First-principles data

harmonic transition-state theory on rev-vdW-DF2 predicts that the reaction cyclo[CH(SiH3)CHCHCHCH]* → cyclo[CH(SiH2)CHCHCHCH]* + H* on Si-terminated hexagonal MoSi2(10-11) (remark: this method missed its lab check on barriers; the saddle is mainly another motion than the bond's breaking) has a log10(k<sub>1</sub>/s⁻¹), forward step, T = 200 °C of 5.7, a log10(k<sub>1</sub>/s⁻¹), forward step, T = 300 °C of 6.7, a log10(k<sub>1</sub>/s⁻¹), forward step, T = 400 °C of 7.4, a log10(k<sub>rev</sub>/s⁻¹) at 300 °C, per site at unit coverages of -1.1 and a log10 γ at 300 °C, γ = reaction probability per gas-surface collision of -1.3.

a collision-limit estimate on PBE0-D3(BJ) with Lindemann falloff predicts that the gas-phase reaction HfCl4 → HfCl3 + Cl (remark: not checked against measurements) has a log k upper limit (base 10, k in s⁻¹) at 300 °C and 100 Pa N<sub>2</sub> of -28.4.

r2SCAN+rVV10 predicts that one HCl molecule in a-C:H with 36 at.% H (modeled as C<sub>96</sub>H<sub>54</sub>) (at rest in the lowest-energy site of one cell, centered 2.72 Å from the nearest atom of the pristine glass, shortest H–H contact 2.26 Å) (remark: the glass is a bond-switching model; for the intact gas, which may also react with the glass) has a net charge of the molecule from Bader analysis of -0.01 e, an internuclear distance of the molecule's bond of 1.291 angstrom, a maximum atomic displacement of the glass of 0.20 angstrom and a glass-network distortion energy ΔE<sub>dist</sub> of 0.02 eV.

transition-state theory on ωB97M-V//r2SCAN+rVV10 gives the reaction RuCpEt(CO)2 → RuC9H10O2* (in which the surface's Si-N bond parts; RuCpEt(CO)2 = dicarbonyl(cyclopentadienyl)(ethyl)ruthenium) on amorphous Si<sub>3</sub>N<sub>4</sub> surface with 4.3 NH<sub>2</sub> nm⁻² and 4.3 NH nm⁻² (1.16 nm² supercell, gas pressure 10 Pa) (remark: r2SCAN+rVV10 missed its lab check on sticking probabilities; its edge-sharing tetrahedra may be unusually reactive; one patch of a glass that a learned potential made; the product can fall back, so it assumes a further step that takes 1 s; the slab has a lower form) a log₁₀ of the net reaction rate per surface site (s⁻¹) at 150 °C, side reactions ignored of -8.6, a log₁₀ of the net reaction rate per surface site (s⁻¹) at 250 °C, side reactions ignored of -8.3, a log₁₀ of the net reaction rate per surface site (s⁻¹) at 350 °C, side reactions ignored of -9.3 and a log₁₀ of the net reaction rate per surface site (s⁻¹) at 450 °C, side reactions ignored of -10.2.

r2SCAN+rVV10 predicts that WF6 adsorbed on a full inhibitor layer of acetic acid (bound by AcOH + OH* → C2H3O2* + H2O; 3.4 per nm²) on OH-terminated amorphous SiO<sub>2</sub> (4.1 OH nm⁻²) (supercell area of 1.45 nm²) (remark: not checked against measurements; one patch of a glass that a learned potential made; the slab has a lower form) has an adsorption energy for molecular (undissociated) adsorption, negative if favorable of -0.45 eV.

DFT-HSE06 gives a chromium atom occupying a hafnium lattice site in monoclinic ordered Hf<sub>0.5</sub>Zr<sub>0.5</sub>O<sub>2</sub> [No. 7] (ordered alloy, lowest-energy configuration for each charge state) (remark: the supercell may bias an open shell's anisotropy; not checked against measurements) a ∂E^f/∂ε<sub>biax</sub>, (001) plane, tensile ε > 0, q = -1, E<sub>F</sub> = VBM of 31 meV/% and a formation energy strain slope, uniaxial tension ∥ [100], q = -1, E<sub>F</sub> − E<sub>VBM</sub> = 0 of 11 meV/%.

rev-vdW-DF2 predicts that AlCpI2 adsorbed on Al/Ni-terminated NiAl(110) (remark: this method missed its lab check; some starts fell apart, so it may be short-lived) has an adsorbate binding energy (negative = attractive) of -1.92 eV and an energy of formation from Al(s), CH<sub>4</sub>(g), HI(g) and H<sub>2</sub>(g) of 1.96 eV.

B2GP-PLYP-D3(BJ)//ωB97X-D3(BJ) gives gaseous MoCp (name: (cyclopentadienyl)molybdenum) a vertical IP of 6.09 eV.

DD-r2SCAN gives Al on Zn's site next to a vacancy of O in InGaZnO4 [P2/m] (with its cations ordered, on the O site with 3 In + 1 Zn neighbours at a mean 2.12 Å, net spin 1 μB at charge +2 and 0 μB at charge +1, in a metastable form at charge +1) (remark: one charge is never the lowest (negative U); the pair isn't bound at some charges; such values missed their lab check) a structural relaxation energy of the q = +2 state from the atomic positions of the q = +1 state of 1.01 eV, a dimensionless Huang–Rhys coupling constant S for the defect relaxing in charge state +2 from its charge +1 geometry of 39, an effective mode energy in charge state +2, one-dimensional +2/+1 configuration coordinate of 21 meV, a structural relaxation energy of the q = +1 state from the atomic positions of the q = +2 state of 0.79 eV, a dimensionless Huang–Rhys coupling constant S for the defect relaxing in charge state +1 from its charge +2 geometry of 28 and an effective mode energy in charge state +1, one-dimensional +2/+1 configuration coordinate of 22 meV.

r2SCAN+SOC + Boltzmann transport with a constant mean free path predicts that HfOsGe [P-62m] (r2SCAN structure) (remark: not checked against measurements) has an orbital contribution to the transverse MR ratio (3-axis avg., B·λ = 100 T·nm) of 1.9 %, an orbital contribution to the transverse MR ratio (3-axis avg., B·λ = 1000 T·nm) of 55 %, a relative resistivity change from orbital motion in a longitudinal magnetic field, averaged over three axes at Bℓ = 100 T nm of 0.86 % and a relative resistivity change from orbital motion in a longitudinal magnetic field, averaged over three axes at Bℓ = 1000 T nm of 16 %.

DFT-r2SCAN predicts that aluminum interstitial migration in cubic NbC [No. 225] (remark: not checked against measurements) has a migration barrier in all three dimensions of 2.49 eV and a transition-state solution energy of Al, highest saddle, vs. elemental bulk Al of 9.24 eV.

DD-r2SCAN gives a hafnium vacancy in monoclinic HfO<sub>2</sub> [No. 14] (net spin moment: 1 μB for charge +1, 0 μB for charge 0) (remark: the same atoms are lower as another defect) a mass-weighted structural difference ΔQ = (Σ m<sub>i</sub> ΔR_i²)^½ between charge states +1 and 0 of 3.17 amu^½ Å and a ΔR<sub>max</sub> between charge states +1 and 0 of 0.20 angstrom.

RPBE gives the Ru vacancy on Ru/Si-terminated Pnma Ru2Si(010) (ideal cut) (remark: not checked against measurements; this ideal face wouldn't be stable in equilibrium) an effective formation energy for the stoichiometric composition of the bulk at 300 °C, relative to that bulk of 0.70 eV.

CCSD(T)//ωB97X-D3(BJ) predicts that the gas-phase dissociative electron attachment e⁻ + SnH2(tBu) → SnH2⁻ + tBu (remark: not checked against measurements) has a thermochemical onset at 0 K of 0.23 eV.

ωB97M-V/SMD//B3LYP-D4 predicts that hydrolytic Zr–N bond cleavage with H<sub>3</sub>O⁺ in acidic aqueous solution (oxidised zirconium nitride surface modelled as a Zr(OH)<sub>3</sub>-NHZr(OH)<sub>3</sub> cluster) (1 M etchant, +3 explicit H2O, hydrolytic cleavage) (remark: this method missed its lab check; rough, as its top isn't a saddle; the metal has fewer neighbors than in many solids, so may react far more easily than its film; the metal may hold too few waters; ωB97M-V's barriers on metals are below measured ones; forms with a further bridge, which can be much lower, were left out) has a Gibbs free energy of activation ΔG‡ at 25 °C for the greatest climb from the reactants or any previously reached minimum of 54.6 kJ/mol and a log10 k (Eyring, per bond, k in s⁻¹, 25 °C, 1 M etchant) of 3.2.

RPBE gives Cu(100) with one in four surface atoms substituted by Mn (remark: the added element's arrangement is assumed) a work function φ of 4.1 eV.

RPBE//rev-vdW-DF2 predicts that the dissociation step Si<sub>3</sub>H<sub>8</sub>(ad) → SiH<sub>3</sub>SiH<sub>2</sub>(ad) + SiH<sub>3</sub>(ad) on Ni/Si-terminated NiSi(111) precovered with 2.6 × 10¹⁴ Si atoms/cm² (A = 1.16 nm²) (remark: not checked against measurements) has a ΔE<sub>r</sub> (each adsorbed species calculated separately) of -0.97 eV.

r2SCAN+rVV10//rev-vdW-DF2 gives CH<sub>3</sub>(ads) → CH<sub>2</sub>(ads) + H(ads) on the Ru(0001) surface (remark: not checked against measurements) a ΔE<sub>r</sub> (each adsorbed species calculated separately) of -0.24 eV.

r2SCAN+rVV10 predicts that single Ni atom on defective monolayer h-BN (free-standing, single N vacancy) (deposited from above, final relaxed position) has a net atomic charge of Ni from Bader analysis of -0.58 e, a Hirshfeld spin population of Ni, N↑ − N↓ of 0.59 μ_B, a spin moment of the whole cell (N↑ − N↓) of 1 μ_B and a shortest nickel–boron distance of 1.88 angstrom.

r2SCAN with semicore states gives an O atom (bonded to 2 In and 1 Ga at 1.83 to 2.16 Å) in amorphous InGaZnO_x (In/Ga/Zn molar ratio 1/1/2) (quenched sample no. 6, free of defects) (remark: such values missed their lab check; a learned potential made the glass) a ¹⁷O quadrupole coupling constant (C_Q) of 5.82 MHz.

r2SCAN-D4//ωB97X-D3(BJ) gives the gas-phase dissociative ionization e⁻ + PH(CF3) → P(CF3) + H⁺ + 2 e⁻ (remark: not checked against measurements) a thermochemical onset at 0 K of 16.86 eV.

transition-state theory on ωB97M-V//r2SCAN+rVV10 predicts that bis(ethylcyclopentadienyl)ruthenium adsorbed on a full inhibitor layer of butylphosphonic acid (bound by BuPO3H2 + OH* → PC4H10O3* + H2O; 4.7 per nm²), less one molecule per cell, on OH-terminated amorphous Ta<sub>2</sub>O<sub>5</sub> (4.7 OH nm⁻²) (supercell area of 1.27 nm²) (remark: not checked against measurements; one patch of a glass that a learned potential made; the reference layer relaxed to a lower form; the slab has a lower form; with estimated vibrations) has an Arrhenius E<sub>des</sub> for intact molecular desorption at 250 °C of 0.76 eV, a base-10 logarithm of the rate constant for desorption of the intact molecule in s⁻¹ at 150 °C of 9.1, a base-10 logarithm of the rate constant for desorption of the intact molecule in s⁻¹ at 250 °C of 10.9 and a base-10 logarithm of the rate constant for desorption of the intact molecule in s⁻¹ at 350 °C of 12.0.

HSE06+rVV10 on r2SCAN+rVV10 geometries gives one Re atom on free-standing graphene with a six-atom hole (one ring) whose 6 rim atoms are replaced by O (remark: the same calculation in r2SCAN+rVV10 missed its lab check; a lower state that displaces an atom of the sheet isn't counted) an energy relative to an adatom on the pristine sheet at its deepest site of -1.81 eV.

DFT-PBEsol gives a rutile TiO<sub>2</sub>/HfO<sub>2</sub> (101) superlattice (1 and 1 cation planes in turn, stress-free, space group Pc, the ideal rutile cell's axes, single domain at 0 K and fixed strain) (remark: the same calculation in r2SCAN+rVV10 missed its lab check; the cell is polar, so this may be a frozen ferroelectric's response; undoped rutile TiO2 comes out much too soft) an out-of-plane dielectric constant between fields of ±1 MV/cm of 51.6, a polarization induced by 1 MV/cm (normal to the layers, in the stiffer sense) of 4.47 μC/cm², an energy density stored at 1 MV/cm (normal to the layers, in the stiffer sense) of 2.23 J/cm³, a polarization induced by 1 MV/cm (normal to the layers, in the softer sense) of 4.49 μC/cm² and an energy density stored at 1 MV/cm (normal to the layers, in the softer sense) of 2.23 J/cm³.

RPBE on rescaled r2SCAN geometries gives a free-standing 0.62 nm thick (010) film of orthorhombic TiSi<sub>2</sub> [No. 70] (slab of 9 atomic planes with two silicon-terminated surfaces, each cut 0.72 Å above the next titanium plane, indexed with a shortest and c longest) (remark: this method missed its lab check on elements' work functions) a workfunction ϕ of 4.41 eV.

DD-PBE0 predicts that O-vacancy defect in an a-Ga-Zn-O film composition of Ga:Zn = 5:1 (atomic) (realization no. 6 of the 174-atom cell, electron chemical potential at the CBM, atomic reference ½O<sub>2</sub>) (remark: a learned potential made the glass; not checked against measurements) has an E<sub>form</sub>,min + E<sub>mig</sub> (long-range), charge +2 of 6.65 eV.

r2SCAN+rVV10//rev-vdW-DF2 gives the reaction HF* → F* + H* on Al-terminated θ-CuAl2(001) precovered with 10.9 F per nm² (1.46 nm² cell) (remark: the same calculation in rev-vdW-DF2 missed its lab check on clean surfaces' barriers; the layer has a lower arrangement that the search missed; the barrier may be too high, as the path starts above the reactants' lowest state; the surface itself rearranges; counts from the reactant's rearranged layer; the top may be too high, as its layer is in a higher form than the reactant's; the search may have missed a lower arrangement of the layer; may include a further rebuilding of the surface; the saddle is mainly another motion than the bond's breaking; the clean surface's value is doubtful) a ΔE<sub>a</sub>,app (covered − clean), with gas-phase reference states of 0.35 eV.

r2SCAN+rVV10 predicts that the reaction O-H* + Hf(NMe2)4 → O-Hf(NMe2)3* + HNMe2 (Hf(NMe2)4 = tetrakis(dimethylamido)hafnium) at a full inhibitor layer of ethanol (bound by EtOH + OH* → C2H5O* + H2O; 3.4 per nm²), less one molecule per cell, on amorphous MoO3 with 4.1 OH per nm² (a model of molybdenum's native oxide) (1.46 nm² cell) (remark: not checked against measurements; may be too low, as electrons probably enter the slab's coarsely sampled conduction band; one patch of a glass that a learned potential made) has an adsorbed-product state energy with respect to the isolated reactants of -3.00 eV and an overall reaction energy, separated reactants to separated products of -1.81 eV.

r2SCAN-D4//ωB97X-D3(BJ) gives gaseous PdOF (name: fluorooxopalladium) (remark: not checked against measurements) a vertical IP of 10.94 eV, an adiabatic IP of 10.88 eV, an electron affinity (vertical) of 2.86 eV, an electron affinity E(optimized neutral) − E(optimized anion) of 2.92 eV and a negative-ion vertical detachment energy of 3.01 eV.

HISS gives oxygen vacancy near the a-Al<sub>2</sub>O<sub>3</sub>/a-InGaZn<sub>4</sub>O<sub>7</sub> interface (1.4 Å into the amorphous InGaZn4O7 from interface 2, total charge 0, reaction: the O vacancy + H2 → 2 H on its cations) (remark: one path at one site in one model; the reactants have a lower arrangement; not checked against measurements) an initial-state energy relative to the isolated neutral site and gas-phase H<sub>2</sub> of 0.96 eV.

r2SCAN with HSE06 band edges + a polaron self-interaction correction predicts that a gadolinium atom occupying an aluminum lattice site in monoclinic ordered In<sub>0.125</sub>Al<sub>0.875</sub>N [No. 8] (chemically ordered alloy, 2a site, 4 N neighbors, mean bond length 1.91 Å) (remark: may be too deep; the host's gap may be too narrow; 4f levels left out) has a (0/+) defect level above the top of the valence band of 0.33 eV and a (0/+) defect level below the bottom of the conduction band of 4.20 eV.

ωB97M-V//r2SCAN+rVV10 predicts that SiHCl<sub>3</sub>(ads) on surface-fluorinated wurtzite-structure ZnO(10-10) with 11.9 F per 100 Å² (0.75 intact molecules per nm²) (remark: not checked against measurements; the surface is metastable, as it has a lower form; at best metastable, as a reacted form is lower in r2SCAN+rVV10) has an electronic adsorption energy ΔE<sub>ads</sub>, exothermic negative of -0.54 eV.